Sn on Si sites of the (131) twin boundary in the C54 polymorph of TiSi₂ (2.74 at./nm² of solute, a < b < c) was studied in DFT (r2SCAN), where its shortest Sn–Si interatomic distance equals 2.60 angstrom, its shortest Sn–Ti interatomic distance equals 2.71 angstrom, its Bader charge of the Sn solute equals -0.14 e and its GB expansion along the plane normal, referenced to the clean GB equals 0.22 angstrom.